formula	symmetry	system	method	remark	result
GaIrBa$_2$N	P4/mmm	substitutional oxygen on the nitrogen site, O doping level: 25%	r²SCAN	doubtful: the cells may differ in a second way, such as a distortion that only some of them made, so their differences needn't come from the stated change	a-axis length 5.875 Å; lattice constant c 3.765 Å; change in average atomic volume 0.597 %
AuCu2NiSn2	C2/m	-	WC	doubtful: it includes the strain energy of another functional's geometry	formation enthalpy -0.1 eV per atom
AuScO$_3$	Cmmm	substitutional cobalt on the gold site (site 2 of 2), 1 out of 6	r²SCAN	-	total spin moment per cell 2 μB; maximum local spin moment 1.719 μB
NiPt$_4$Co$_3$	I4/mmm	(100) surface, t$_{film}$ = 5.7 Å	HSE	-	density of states N(E) averaged over approximately E$_F$ ± 0.2 eV 0.319 states/eV per atom; spin polarization around the Fermi energy -21.64 %; maximum local spin moment 2.588 μB
Sr2InSn	P21/m	Ca substituting for Sr (next to 4 In and 3 Sn), 1 in 16	SevenNet-l3i5 (machine-learned potential)	-	substitution energy E$_{sub}$ 0.1 eV
RbMgRhCl6	P312	(11-20) surface, 9.4 Å film	r2SCAN+D3(BJ)-ATM+SOC	doubtful: it includes the strain energy of another functional's geometry	specific surface energy 0.4 J/m²
CdLiCsO$_2$	P-1	(010) surface, t$_{film}$ = 16.9 Å	r2SCAN+D4	-	calculated E$_g$ (direct) 1.829 eV
AlInSrTe$_4$	P4/nbm	(100) surface, t$_{film}$ = 12.4 Å	HSE12	-	calculated band-gap energy 2.2 eV
Zn$_3$Ni$_8$Zr	P3m1	neutral zinc vacancy (next to 12 Ni and 4 Zn), supercell size: 36 atoms	GGA-PBEsol	-	density of states N(E) averaged over approximately E$_F$ ± 0.4 eV 1.075 states/eV per atom
NiAg3Al	Cm	-	WC	-	density of states N(E) averaged over approximately E$_F$ ± 0.4 eV 0.717 states/eV per atom
WTa$_3$O$_6$	R3	substitutional molybdenum on the tantalum site (site 3 of 3), 1 out of 12	r²SCAN	doubtful: the cells may differ in a second way, such as a distortion that only some of them made, so their differences needn't come from the stated change	a-axis length 4.818 Å; lattice constant c 16.81 Å; change in average atomic volume 0.121 %
Fe$_7$Mn	I4/mmm	(100) surface, t$_{film}$ = 3.9 Å	MEAM (force field)	-	specific surface energy 2.2 J/m²
HfLi$_2$Br$_6$	P-31m	neutral lithium vacancy, supercell size: 27 atoms	HLE16	-	total spin moment per cell 0.998 μB; maximum local spin moment 0.138 μB
Pt4LiCu11	Pmmm	middle pair	HSE	-	density of states N(E) averaged over approximately E$_F$ ± 0.4 eV 0.253 states/eV per atom
InCr$_2$Cl$_6$	P-31m	(11-20) surface, t$_{film}$ = 12.4 Å	HISS	-	maximum local spin moment 3.573 μB
Pt$_2$RhRu$_3$	P3m1	(11-20) surface, t$_{film}$ = 8.1 Å	r²SCAN	-	calculated band-gap energy 0.0 eV
Mg$_5$CaSe$_6$	C2/m	-	PET-MAD-S 1.6 (machine-learned potential)	-	softest optical mode frequency at q = 0 (negative if unstable) 96.19 cm-1
BiIn	P4/nmm	substitutional rhenium on the indium site, 1 out of 16	GGA-PBEsol	-	density of states N(E) averaged over approximately E$_F$ ± 0.4 eV 0.423 states/eV per atom
HgCd$_5$S$_3$Se$_3$	P3m1	substitutional zinc on the mercury site, 1 out of 4	r2SCAN+rVV10	-	calculated widest band gap in the vicinity of the Fermi level 0.779 eV; calculated energy separation between the highest filled and lowest empty states 0.779 eV
CaAg2SnS4	I-42m	-	GGA-PBEsol	-	electron band mass 0.20 mₑ
Ni3AgSn3	Cm	(010) surface, 10.2 Å film	WC	doubtful: it includes the strain energy of another functional's geometry	specific surface energy 1.3 J/m²
Fe$_3$As	Pm-3m	(111) surface, t$_{film}$ = 8.3 Å	LDA	-	vacuum work function 4.8 eV
GaHg$_2$CuTe$_4$	I-42m	substitutional phosphorus on the tellurium site, 1 out of 16	mBEEF	doubtful: it includes the strain energy of another functional's geometry	substitution energy E$_{sub}$ 0.9 eV
Ca3Sn	P63/mmc	neutral Sn vacancy, 24-atom cell	r²SCAN	-	average outward displacement of the defect's nearest neighbors 0.059 Å; largest displacement of a host atom 0.071 Å
CrPO$_5$	Cc	neutral oxygen vacancy (site 1 of 5), 28-atom supercell, elemental reference states	HSE	doubtful: it includes the strain energy of another functional's geometry	defect formation energy 2.2 eV
AlInPSb	P3m1	(11-20) surface, t$_{film}$ = 8.5 Å	WC	-	E$_{vac}$ − E$_{VBM}$ 5.2 eV
Sc2CoNiGa10	P4/mmm	neutral Sc-on-Ga antisite (next to 2 Co, 7 Ga and 2 Sc), 28-atom cell, from the pure elements	r²SCAN	-	defect formation energy 0.0 eV
Cu$_4$CaSi$_3$	P4/mmm	substitutional bismuth on the silicon site (5-fold site), 1 out of 12	r²SCAN	-	substitution energy E$_{sub}$ 0.6 eV
NbSeSI$_2$	P-1	2D sheet, 1-layer slab	rVV10	-	electron band mass 0.98 mₑ
Ga$_2$AsBi	I-42d	(110) surface, t$_{film}$ = 14.9 Å	HSE12s+SOC	-	calculated E$_g$ (direct) 0.588 eV
Au$_6$Ca$_2$Sb	-	(10-10) thin film, roughly 11 angstroms thick, using the ordered phase's crystallographic axes, outermost gold atoms replaced by silver	GGA-PBEsol	-	density of states N(E) averaged over approximately E$_F$ ± 0.2 eV 0.399 states/eV per atom
Pt$_3$RhCa$_2$Si$_4$	C222	-	GGA-PBEsol	-	density of states N(E) averaged over approximately E$_F$ ± 0.4 eV 0.387 states/eV per atom